First-principles data

zinc-blende AlAs, H interstitial (H$_{i}$), net charge -1 e
functional: r²SCAN
H–As distance (2nd to 5th nearest As atoms): 2.91 Å
bond-stretching force constant between hydrogen and each of its 2nd to 5th closest arsenic atoms: 1.1 eV/Å²
separation between hydrogen and its 6th closest neighboring arsenic atom: 3.13 Å
H–As stretching force constant for the 6th nearest As atom: 0.4 eV/Å²

monoclinic HfO$_{2}$ [P2$_{1}$/c], substitutional Li on the Hf site (Li$_{Hf}$), growth conditions chosen to minimise the dopant's formation energy, chemical potentials of -2.77 eV (Li) and -9.21 eV (Hf) referenced to the elements
functional: r2SCAN with HSE06 band edges + a polaron self-interaction correction
remark: not checked against measurements
charge-state -2 formation energy (E$_{F}$ at the VB maximum): 7.51 eV

reaction Ru(EtCp)(dmpd)* → Ru(EtCp)* + dmpd* on Ru(0001) precovered with 5.0 H per nm², 1.59 nm² cell, dmpd: 2,4-dimethylpentadienyl
functional: harmonic transition-state theory on optB88-vdW//rev-vdW-DF2
remark: the same calculation in rev-vdW-DF2 missed its lab check on clean surfaces' barriers; the search may have missed a lower arrangement of the layer; any barrier to entering the layer is left out; DFT didn't follow the whole path; may be too fast, as any rise to the separated fragments isn't counted
log10(reaction probability per collision from the gas) at 300 °C, site blocking by the layer ignored: 0.0

O(ads) on bare Re(0001), atomic adsorption, adsorbate surface density 0.95 × 10¹⁸ m⁻²
functional: RPBE
shortest interfacial O-Re bond, adsorbate O to substrate Re: 2.04 Å

NH$_{3}$* → NH$_{2}$* + H* on acac-precovered Rh(111) (1.3 acac/nm²), 1.57 nm² cell, acac: acetylacetonate
functional: harmonic transition-state theory on RPBE//rev-vdW-DF2
log10 of the rate constant of the forward reaction in s⁻¹ at 200 °C: -0.8
log10 of the rate constant of the forward reaction in s⁻¹ at 300 °C: 1.6
log10 of the rate constant of the forward reaction in s⁻¹ at 400 °C: 3.4
log10 of the site-normalized backward rate constant in s⁻¹ at unit coverages, 300 °C: 4.6

gaseous Al(N(CH3)2)2(iPr-amd), iPr-amd: N,N'-diisopropylacetamidinate
functional: PBE0-D3(BJ)
shortest Al-N distance from centre to ligand: 1.795 Å
maximum Al-N bond length (center to ligand): 1.937 Å
IAO partial charge of the central Al atom: 1.16 e
Bader charge on the central Al: 2.48 e

(101) face of alpha-cristobalite SiO$_{2}$ carrying 4.9 hydroxyls per square nanometre as single silanols, N atom (in H4NSi; bonded to 2 H and Si; accepting an H bond from O) of the adsorbed product of the step O-SiH2(NEt2)* + NH3 → O-SiH2(NH2)* + HNEt2 (earlier: SiH2(NEt2)2 binds at O-H and loses NEt2 as HNEt2), adsorbed at a surface density of 0.61 × 10¹⁴ per cm²
functional: r2SCAN on r2SCAN+rVV10 geometries
remark: the product may have lower forms
ground-state q$_{Bader}$(N): -1.61 e
atoms-in-molecules (AIM) charge on N with the core vacancy present and its charge counted: -1.41 e
ΔN$_{Bader}$ of the adsorbate (core-hole state minus ground state, overestimates charge transfer): 0.14

gadolinium–cerium co-doped tetragonal HfO$_{2}$ (P42/nmc), on 6.25% and 3.12% of cation sites respectively, with 1.56% of O sites vacant as compensation, 0 GPa, Hf$_{29}$Gd$_{2}$CeO$_{63}$ quasirandom supercell, single configuration
functional: HSE06
remark: not checked against measurements; the tetragonal cell is distorted, and is tetragonal only on average; the cell is held, and may deform if free
orientationally averaged ε$_{∞}$: 4.43

surface reaction CCN* → C2* + N* on the Si-terminated IrSi(011) surface (axes b < a < c)
functional: r2SCAN+rVV10//rev-vdW-DF2
remark: the same calculation in rev-vdW-DF2 missed its lab check; a much lower path may exist
barrier height from the adsorbed reactant to the transition state: 3.16 eV

Be–Fe pair (neutral atoms, isolated), lowest state found, classical two-body scattering using the repulsive portion of V(R), COM collision energy
functional: scalar-relativistic LDA
remark: not checked against measurements
σ$_{m}$ at 100 eV: 1.59 Å²
σ$_{m}$ at 300 eV: 0.868 Å²
σ$_{m}$ at 1000 eV: 0.365 Å²
σ$_{m}$ at 3000 eV: 0.145 Å²

wurtzite ZnO [P63mc], Mn on Zn's site
functional: r²SCAN
shortest Mn–O separation, defect charge +3: 1.73 Å
magnitude of the Mn displacement from its lattice site for defect charge +3: 0.01 Å
shortest Mn–O separation, defect charge +2: 1.80 Å
magnitude of the Mn displacement from its lattice site for defect charge +2: 0.06 Å
shortest Mn–O separation, defect charge +1: 1.90 Å
magnitude of the Mn displacement from its lattice site for defect charge +1: 0.04 Å

[Fe(C$_{2}$H$_{3}$O$_{2}$)(H$_{2}$O)$_{5}$]2+ = [Fe(C$_{2}$H$_{3}$O$_{2}$)(OH)(H$_{2}$O)$_{4}$]+ + H+ (aqueous), ligand, in any protonation state: acetate
functional: ωB97M-V/SMD//B3LYP-D4 with 12 explicit outer waters
remark: this method missed its lab check; the method's mean absolute error on like measurements is 1.6 log units
negative base-10 logarithm of the acid dissociation constant at 25 °C: 1.6
standard Gibbs free energy of reaction at 25 °C: 9.0 kJ/mol

underdense amorphous InGaZnO$_{4}$ of density 5.53 g/cm³, O atom (bonded to 1 In, 1 Ga and 1 Zn; to 2 In, 1 Ga and 1 Zn without the defect; 1.54 Å from the defect) at an O vacancy holding one H (charge +1; as H on metal; the missing O was bonded to 1 In and 2 Zn; nearest metals Zn at 1.5 Å, Zn at 1.6 Å, In at 2.5 Å, Ga at 2.9 Å and Zn at 3.4 Å)
functional: r²SCAN
remark: such values missed their lab check; a learned potential made the glass
¹⁷O quadrupole coupling C_Q (eQV_zz/h): 5.48 MHz
η$_{Q}$: 0.74

Si–N bond cleavage by F⁻ in the silicon nitride cluster model SiF$_{3}$-NH$_{2}$ in aqueous solution, plus 3 explicit H2O, etchant conc. 1 M, proceeding associatively
functional: ωB97M-V/C-PCM//B3LYP-D4
remark: this method missed its lab check; in ωB97M-V/SMD it lies below a neighboring minimum, so is no barrier from that side
free energy at 25 °C of the third activated complex (2 hydrogen transfers) with the separated reactants taken as zero: 3.3 kJ/mol

the gas-phase ligand exchange NbF5 + SiH3N(CH3)2 → Nb(N(CH3)2)F4 + SiH3F
functional: CCSD(T)//ωB97X-D3(BJ)
remark: not checked against measurements
298 K reaction enthalpy: -49.0 kJ/mol

outward migration of atomic oxygen at the aluminum-terminated (110) surface of Al$_{3}$Ta, weakest-bound of 7 O adatoms per supercell (10.0 atoms/nm²), from its preferred site 2.15 to 5 Å below the surface to its preferred subsurface site in the top 2.15 Å, others still adsorbed
functional: BEEF-vdW on rescaled rev-vdW-DF2 geometries
remark: not checked against measurements
overall barrier height excluding zero-point energy: 0.17 eV